DFT results

PET-MAD-S 1.6+D3(BJ) (machine-learned potential) gives InGaO3 (space group R32) a lattice thermal conductivity (κ_xx + κ_yy + κ_zz)/3 at 300 K of 10.36 W m⁻¹ K⁻¹, a lattice thermal conductivity κ_⊥ (normal to c) at 300 K of 10.62 W m⁻¹ K⁻¹, a κ_ph ∥ c at 300 K of 9.857 W m⁻¹ K⁻¹ and a direction-averaged lattice contribution to the thermal conductivity at 300 K with every element isotopically pure of 10.39 W m⁻¹ K⁻¹.

PBE0 predicts that ScAlN2 (space group P3m1) (at 2.5 GPa) has a calculated E_g^dir of 5.218 eV.

r2SCAN meta-GGA gives TiMo2TaSi4 (space group Pmm2) (-3% [010] uniaxial strain) a longest center-to-vertex distance in the Si coordination polyhedron of 3.160 Å and a ⟨ε_⊥⟩ of 1.437 %.

DD-r2SCANH gives Cs2TiSe3 (space group Cmcm) a calculated E_g^dir of 2.475 eV.